At the transition-state theory on r2SCAN+rVV10 level, the etch step (*O)3SiCl + HF(g) + H2O(g) → (*O)3SiF + HCl(g) + H2O(g) (HF replacing Cl, with H2O as the proton's relay) on α-cristobalite SiO2 cut along the (101) plane and hydroxylated to 4.9 Q³ Si–OH groups per nm² (periodic slab with a lateral area of 1.63 nm²) (remark: this method missed its lab check on barriers) shows a log10 of the rate constant of crossing the barrier in s⁻¹ (from the adsorbed state, 25 °C) of -5.8 and a log10 of the rate constant of crossing the barrier in s⁻¹ (from the adsorbed state, 600 °C) of 6.0.

At the transition-state theory on RPBE//r2SCAN+rVV10 level, the reaction GeH3* → GeH2* + H* (decomposition of an adsorbed fragment; the group's H moves to a surface Ge atom that is three or more bonds from its site) at the two atoms of one dimer (Ge-GeH3 and Ge-H) on otherwise clean Ge(001)-2×1, strained by −1.5% in its plane (2.48 nm² cell) (remark: r2SCAN+rVV10 missed its lab check on barriers; a lower path may exist) shows a log10 of the rate constant of crossing the barrier in s⁻¹ (300 °C) of 1.4, a log10 of the rate constant of crossing the barrier in s⁻¹ (400 °C) of 3.0 and a log10 of the rate constant of crossing the barrier in s⁻¹ (500 °C) of 4.2.

At the transition-state theory on HSE06-D3(BJ)//r2SCAN+rVV10 level, the reaction SiHCl3(g) → SiCl3* + H* (dissociative adsorption) at two top atoms that face each other across a trough (bare Si and bare Si) on Si(110) surface with its remaining dangling bonds terminated by H (1.25 nm² slab cell) (remark: r2SCAN+rVV10 missed its lab check on barriers) shows a log10 of the rate constant of crossing the barrier in s⁻¹ (from the adsorbed state, 800 °C) of 11.7 and a log10 of the rate constant of crossing the barrier in s⁻¹ (from the adsorbed state, 1000 °C) of 11.8.

At the transition-state theory on r2SCAN+rVV10 level, the etch step *NH2 + *NH → *N + NH3(g) (NH3 forming from NH2 and a neighbouring NH; once the site has reacted with 3 HBr) on bare GaN(10-10) slab (periodic slab with a lateral area of 0.99 nm²) (remark: not checked against measurements; the initial surface may have a lower form; the products lie above the transition state) shows a log10 of the rate constant of crossing the barrier in s⁻¹ (25 °C) of -38.6, a log10 of the rate constant of crossing the barrier in s⁻¹ (250 °C) of -16.0 and a log10 of the rate constant of crossing the barrier in s⁻¹ (600 °C) of -4.0.

At the transition-state theory on RPBE//r2SCAN+rVV10 level, the reaction CH3* + H* → CH4(g) (recombinative desorption) at facing atoms of two dimer rows (Si-CH3 and Ge-H) on otherwise pristine Si(001)(2×1) (periodic cell with a 2.36 nm² cross section) (remark: r2SCAN+rVV10 missed its lab check on barriers; a bare dimer is flat rather than buckled in some state; a spin crossing wasn't calculated) shows a log10 of the rate constant of crossing the barrier in s⁻¹ (400 °C) of -5.0, a log10 of the rate constant of crossing the barrier in s⁻¹ (600 °C) of -0.8, a log10 of the rate constant of crossing the barrier in s⁻¹ (800 °C) of 1.9 and a log10 of the rate constant of crossing the barrier in s⁻¹ (1000 °C) of 3.7.

According to transition-state theory on HSE06-D3(BJ)//r2SCAN+rVV10, the ligand transfer F* + Hacac → acac* + HF, which hands acac to a top Si atom (originally bonded to 3 N and 1 F) on β-Si3N4(0001) with 6.0 F and 6.0 NH per nm² (1.50 nm² cell) (remark: r2SCAN+rVV10 missed its lab check on barriers) has a log10 of the rate constant of crossing the barrier in s⁻¹ (from the adsorbed state, 150 °C) of -11.3, a log10 of the rate constant of crossing the barrier in s⁻¹ (from the adsorbed state, 250 °C) of -6.7 and a log10 of the rate constant of crossing the barrier in s⁻¹ (from the adsorbed state, 350 °C) of -3.6.

At the transition-state theory on rev-vdW-DF2//r2SCAN+rVV10 level, the reaction I* + H* → HI(g) (recombinative desorption) at the two atoms of one dimer (Ge-I and Sn-H) on otherwise clean Ge(001)-2×1 (2.56 nm² cell) (remark: r2SCAN+rVV10 missed its lab check on barriers; the products lie above the transition state) shows a log10 of the rate constant of crossing the barrier in s⁻¹ (300 °C) of 3.2, a log10 of the rate constant of crossing the barrier in s⁻¹ (400 °C) of 4.7 and a log10 of the rate constant of crossing the barrier in s⁻¹ (500 °C) of 5.8.

At the transition-state theory on HSE06-D3(BJ)//r2SCAN+rVV10 level, the reaction O-H* + WF6 → O-WF5* + HF (first ligand exchange) on hydroxylated α-Al2O3(0001), with 5.1 terminal OH and 5.1 bridging OH per nm² (periodic cell with a 1.37 nm² cross section) (remark: r2SCAN+rVV10 missed its lab check on barriers; a lower path may exist) shows a log10 of the rate constant of crossing the barrier in s⁻¹ (from the adsorbed state, 300 °C) of 6.6 and a log10 of the rate constant of crossing the barrier in s⁻¹ (from the adsorbed state, 400 °C) of 7.6.

According to transition-state theory on r2SCAN+rVV10, the reaction GaCl3(g) → GaCl2* + Cl* (dissociative adsorption; GaCl2 goes to the As atom and Cl to the Ga atom) at two bonded surface atoms (bare Ga and bare As) on clean GaAs(111)A-(2×2) surface (1.66 nm² slab cell) (remark: this method missed its lab check on barriers) has a log10 of the rate constant of crossing the barrier in s⁻¹ (from the adsorbed state, 400 °C) of 11.6, a log10 of the rate constant of crossing the barrier in s⁻¹ (from the adsorbed state, 550 °C) of 11.7 and a log10 of the rate constant of crossing the barrier in s⁻¹ (from the adsorbed state, 700 °C) of 11.8.

According to transition-state theory on rev-vdW-DF2//r2SCAN+rVV10, the reaction O-H* + ZrCl4 → O-ZrCl3* + HCl (first ligand exchange) on OH-terminated anatase TiO2(001) with 4.7 terminal OH groups per nm² (1.28 nm² slab cell) (remark: r2SCAN+rVV10 missed its lab check on barriers) has a log10 of the rate constant of crossing the barrier in s⁻¹ (from the adsorbed state, 400 °C) of 8.4.

At the transition-state theory on rev-vdW-DF2//r2SCAN+rVV10 level, the reaction NH3 → NH2* + H* (dissociative adsorption) on clean β-Ga2O3(010) (1.37 nm² slab cell) (remark: r2SCAN+rVV10 missed its lab check on barriers) shows a log10 of the rate constant of crossing the barrier in s⁻¹ (from the adsorbed state, 100 °C) of 3.1, a log10 of the rate constant of crossing the barrier in s⁻¹ (from the adsorbed state, 200 °C) of 5.1, a log10 of the rate constant of crossing the barrier in s⁻¹ (from the adsorbed state, 300 °C) of 6.4 and a log10 of the rate constant of crossing the barrier in s⁻¹ (from the adsorbed state, 400 °C) of 7.3.

At the transition-state theory on HSE06-D3(BJ)//r2SCAN+rVV10 level, the reaction CH3* + H* → CH4(g) (recombinative desorption) at two top atoms that face each other across a trough (In-CH3 and N-H) on otherwise bare InN(10-10) (1.61 nm² slab cell) (remark: r2SCAN+rVV10 missed its lab check on barriers) shows a log10 of the rate constant of crossing the barrier in s⁻¹ (400 °C) of 1.0, a log10 of the rate constant of crossing the barrier in s⁻¹ (550 °C) of 3.2 and a log10 of the rate constant of crossing the barrier in s⁻¹ (700 °C) of 4.7.

According to transition-state theory on r2SCAN+rVV10, the reaction O-H* + HfCl4 → O-HfCl3* + HCl (first ligand exchange) on hydroxylated monoclinic HfO2(-111), with 2.3 terminal OH and 2.3 bridging OH per nm² (1.31 nm² cell) (remark: this method missed its lab check on barriers; other bonds change too) has a log10 of the rate constant of crossing the barrier in s⁻¹ (from the adsorbed state, 100 °C) of -0.8, a log10 of the rate constant of crossing the barrier in s⁻¹ (from the adsorbed state, 200 °C) of 2.1, a log10 of the rate constant of crossing the barrier in s⁻¹ (from the adsorbed state, 300 °C) of 3.9 and a log10 of the rate constant of crossing the barrier in s⁻¹ (from the adsorbed state, 400 °C) of 5.3.

According to transition-state theory on rev-vdW-DF2//r2SCAN+rVV10, the reaction O-H* + MgCp2 → O-Mg(C5H5)* + CpH (first ligand exchange) on hydroxylated bixbyite In2O3(111) surface with a bridging OH density of 3.4 nm⁻² (1.78 nm² slab cell) (remark: r2SCAN+rVV10 missed its lab check on barriers; a higher saddle may lie on the way; a lower path may exist) has a log10 of the rate constant of crossing the barrier in s⁻¹ (from the adsorbed state, 100 °C) of -1.5, a log10 of the rate constant of crossing the barrier in s⁻¹ (from the adsorbed state, 200 °C) of 1.5, a log10 of the rate constant of crossing the barrier in s⁻¹ (from the adsorbed state, 300 °C) of 3.4 and a log10 of the rate constant of crossing the barrier in s⁻¹ (from the adsorbed state, 400 °C) of 4.8.

According to transition-state theory on r2SCAN+rVV10, the reaction Cl* + H* → HCl(g) (recombinative desorption) at two bonded surface atoms (In-Cl and P-H) on otherwise clean 2×2 reconstruction of the InP(111)A face (1.80 nm² slab cell) (remark: this method missed its lab check on barriers; the products lie above the transition state) has a log10 of the rate constant of crossing the barrier in s⁻¹ (400 °C) of 4.6, a log10 of the rate constant of crossing the barrier in s⁻¹ (550 °C) of 6.1 and a log10 of the rate constant of crossing the barrier in s⁻¹ (700 °C) of 7.2.

At the transition-state theory on ωB97M-V//r2SCAN+rVV10 level, the reaction B(CH3)3(g) → B(CH3)2* + CH3* (dissociative adsorption) at two neighbouring top atoms (bare C and bare C) on otherwise H-covered diamond(111) (0.88 nm² cell) (remark: r2SCAN+rVV10 missed its lab check on barriers; a spin crossing wasn't calculated) shows a log10 of the rate constant of crossing the barrier in s⁻¹ (from the adsorbed state, 700 °C) of 12.1 and a log10 of the rate constant of crossing the barrier in s⁻¹ (from the adsorbed state, 900 °C) of 12.4.